Computed values

formula & symmetry & case & theory & remark & result \\
\hline
added bromine atom in amorphous Ta$_{36}$Si$_{14}$N$_{50}$ & - & in one cell, at the highest saddle of the easiest endless path, with nearby atoms Si 2.30, Ta 2.48, N 2.53, Ta 2.60, N 2.63, Ta 2.70, Ta 3.01 Å away, without zero-point energy & RPBE on rescaled r²SCAN geometries & not checked against measurements; a most stable site has a host atom moved to another place, and a lower one may have been missed; for H in metallic glasses such barriers are mostly above the measured ones; a learned potential made the glass & activation energy of diffusion 4.22 eV \\
monoclinic (P21/c) Hf0.5Zr0.5O2 with Ca on 6.25% of the cation sites and compensating vacancies on 3.12% of the O sites & - & clamped to the polar phase's (001) plane at -2% biaxial strain, in its own lowest orientation, one quasi-random Hf15Zr15Ca2O62 cell & HSE06 on r²SCAN+rVV10 geometries & not checked against measurements & highest filled level relative to the polar Pca21 film's (aligned at the anions) -0.10 eV; lowest empty level relative to the polar Pca21 film's (aligned at the anions) 0.10 eV \\
cubic ordered Ga$_{0.875}$Al$_{0.125}$As & F-43m & Y-for-Al substitution, an ordered alloy & DD-RSH-CAM & - & distance from the Y atom to its nearest neighbour, As (charge 0) 2.70 Å; displacement of the Y atom from the lattice site (charge 0) 0.15 Å \\
H$_2$(ads) → 2 H(ads) on the Mo(110) surface with a preadsorbed PhEt coverage of 2.3 nm⁻² & - & 1.75 nm² cell, PhEt: ethylbenzene & rev-vdW-DF2 & this method missed its lab check on clean surfaces' barriers; any barrier to entering the layer is left out & energy of the transition state relative to the gas-phase reactant -0.33 eV \\
an O vacancy with added H near the interface of amorphous ZrO2 on amorphous Al2O3 & - & 0.1 Å into the amorphous Al2O3 from interface 1 & HISS & one site in one model; a nearby site is lower; a lower state of another sort isn't counted; not checked against measurements & binding energy (positive if bound) relative to a free H atom (charge 0 before and after) 3.57 eV \\
Gd-doped orthorhombic Pbcn Hf$_{0.75}$Zr$_{0.25}$O$_2$ with 6.25% of cation sites doped and charge-compensating O vacancies on 1.56% of O sites & - & stress-free, one quasi-random Hf23Zr7Gd2O63 cell & r²SCAN+rVV10 & - & effective coordination number of Gd 5.4; mean bond length of Gd 2.244 Å; effective coordination number of Hf 5.7; mean bond length of Hf 2.078 Å; effective coordination number of Zr 5.7; mean bond length of Zr 2.093 Å \\
HfZrO4 & Pc & F on O's site next to Sr on Hf's site, polar orthorhombic phase, Hf and Zr in alternate (001) planes, charge 0, spin 1/2, on the O site with 2 Hf and 1 Zr at a mean 2.11 Å, about C1 symmetry, nucleus: O with 2 Hf at 2.12 to 2.19 Å, 1 O at 2.26 Å and 1 Zr at 2.26 Å, with the most spin & HSE06 hybrid DFT & this charge is never the stable one; the defect's images may have set the spin's place & isotropic ¹⁷O hyperfine coupling a -60.0 MHz; axial ¹⁷O hyperfine coupling b (A∥ = a + 2b) -81.8 MHz; quadrupole coupling eQVzz/h of ¹⁷O -7.59 MHz; field-gradient asymmetry η 0.06; net spin on the atom (in its Voronoi cell) 0.509 electrons; net s spin on the atom (in its PAW sphere) 0.011 electrons \\
GaAl3P4 & P-43m & Li on Al's site, an ordered alloy & DD-RSH-CAM & - & transition level above valence band (-1/-2) 0.89 eV; transition level below conduction band (-1/-2) 1.57 eV \\
bare α-Al$_2$O$_3$(1-102) slab & - & ordered monolayer of the thiol C8H18S (R-SH → RS* + H*, R = octyl, H* on a surface anion), 4.11 molecules per nm², 1 per cell & BEEF-vdW on rev-vdW-DF2 geometries & not checked against measurements & reaction energy per molecule (from the uncoated surface and the gas, negative if favourable) -1.52 eV \\
bare GaN(10-10) surface & - & C atom (in CH3; bonded to 3 H, and to Ga of the surface; one of 2 alike) of reacted AlMe3 (split into CH3Al (on Ga and N) and 2 × CH3 (on Ga)), coverage 1.01 per nm² & PBEsol ΔSCF on r²SCAN+rVV10 geometries & not checked against measurements; other products may be lower & core-level C 1s binding-energy shift (relative to C bonded to 3 H and Al in gaseous AlMe3) -1.03 eV \\
the reaction Ti(CH3)2Cp2* → Ti(cyclo[CCHCHCHCH])(CH3)2(Cp)* + H* on N/Ti-terminated TiN(100) & - & - & rev-vdW-DF2 & this method missed its lab check & activation barrier from the adsorbed reactant 1.10 eV; energy of the transition state relative to the gas-phase reactant 0.23 eV \\
Si-I & - & complex of C at a substitutional site and Te at a substitutional site, net spin 1 μB at charge +1 and 0 μB at charge 0 & DD-r²SCAN & such values missed their lab check & emission width at 0 K (electron capture at charge +1) 0.15 eV; emission width at 0 K (hole capture at charge 0) 0.15 eV \\
product complex of the gas-phase ligand exchange Co(acac)2 + AlH(CH3)2 → CoH(acac) + Al(acac)(CH3)2 & - & quartet; acac: acetylacetonate & PW6B95-D3(BJ)//ωB97X-D3(BJ) & not checked against measurements & enthalpy at 298 K relative to the separated reactants -134.8 kJ/mol \\
reaction ZrBr* + H* → Zr* + HBr* on Si-terminated ZrSi2(021) (axes c < a < b) & - & - & r²SCAN+rVV10//rev-vdW-DF2 & the same calculation in rev-vdW-DF2 missed its lab check; the path's real top is probably higher; probably too high; only an estimate, as no saddle converged; the top lies below the separated reactants or products & activation barrier from the separately adsorbed reactants 2.72 eV \\
non-crystalline In–Ga–Zn oxide with [In]:[Ga]:[Zn] = 1:4:1 & - & O atom (bonded to 3 Ga at 1.81 to 2.08 Å), defect-free, quenched sample 6 & LAK on r²SCAN geometries & such values missed their lab check; a learned potential made the glass & quadrupole coupling C_Q of ¹⁷O 4.65 MHz \\
cubic GaAs & - & Co-for-Ga substitution, charge -1, spin 3/2, about Td symmetry, nucleus: As with 4 Ga at 2.45 to 2.46 Å, 6.18 Å from the atom with the most spin, mean of 12 alike & HSE06 hybrid DFT & - & quadrupole coupling eQVzz/h of ⁷⁵As -7.44 MHz; field-gradient asymmetry η 0.03; net spin on the atom (in its Voronoi cell) 0.007 electrons; net s spin on the atom (in its PAW sphere) 0.001 electrons; net p spin on the atom (in its PAW sphere) 0.003 electrons \\
AuAl2 & Fm-3m & Co on Al's site & optB86b-vdW on r²SCAN geometries & not checked against measurements & solution energy (against bulk Co and bulk Al) 1.72 eV \\
cubic hafnium carbide HfC & Fm-3m & Cd-for-Hf substitution & r2SCAN meta-GGA & not checked against measurements & solution energy (against bulk Cd and bulk Hf) 7.30 eV \\
initially bare cubic TaN(100), then modified (added F: 5.2 per nm²) & - & recoil ejection of F from the surface, kick along the outward normal to the F atom, which has 1 F-Ta bond to the surface and is outermost, 0.77 nm² cell at 0 K & RPBE on r²SCAN geometries & not checked against measurements & frozen-atom removal energy (to take neutral F far away with every atom frozen) 5.62 eV \\
Ge-O bond rupture in Ge(OH)$_3$-OH induced by OH⁻ in aqueous solution & - & 3 further explicit waters, etchant at 1 mol/L, associative path & ωB97M-V/C-PCM//B3LYP-D4 & this method missed its lab check & Gibbs energy of the reactant complex relative to the separated reactants (25 °C) -12.1 kJ/mol; Gibbs energy of the first transition state relative to the separated reactants (Ge-O forms and H transfer, 25 °C) 12.6 kJ/mol; Gibbs energy of the intermediate relative to the separated reactants (adduct, 25 °C) -22.1 kJ/mol; Gibbs energy of the second transition state relative to the separated reactants (Ge-O breaks and 2 H transfers, 25 °C) 15.3 kJ/mol; Gibbs energy of the product complex relative to the separated reactants (25 °C) -11.8 kJ/mol \\
a Si dangling bond (backed by three C) with N in place of the Si near the interface of SiO2 on the polar faces of 4H-SiC (model 2) & - & 0.8 Å into the 4H-SiC from interface 1, the Si face, (0001), of 4H-SiC against SiO2 & TASK & one site in one model; one charge is only metastable; the same calculation in HSE06 missed its lab check & transition level above valence band of 4H-SiC (+2/+1) -0.48 eV; transition level above valence band of 4H-SiC (-1/-2) 3.08 eV \\
orthorhombic nickel silicide Ni$_2$Si & Pnma & free-standing [100] nanowire (d = 0.64 nm), 15 atoms per repeat, as Ni10Si5 & r2SCAN meta-GGA & partly reconstructed from the ideal cut; magnetic here, unlike the bulk, perhaps spuriously; functionals differ widely on its moments & density of states at the Fermi level 0.466 states/(eV atom) \\
SiC & F-43m & W on Si's site at the Si core of the 90° Shockley partial, Burgers vector 1/6⟨112⟩, line along ⟨110⟩, glide plane (111), core structure: glide set, with the double-period reconstruction, one defect per 12.3 Å of line & HSE06 on r²SCAN geometries & the same calculation in r2SCAN missed its lab check in Si & binding energy to the dislocation (positive if they attract, charge +1) 1.01 eV; binding energy to the dislocation (positive if they attract, charge +2) 0.65 eV; binding energy to the dislocation (positive if they attract, charge 0) 1.25 eV \\
reaction AlH(Me-amd)* → AlH* + Me-amd* on Al-terminated NiAl(100) & - & Me-amd: N,N'-dimethylacetamidinate & RPBE//rev-vdW-DF2 & - & activation barrier from the adsorbed reactant 0.45 eV \\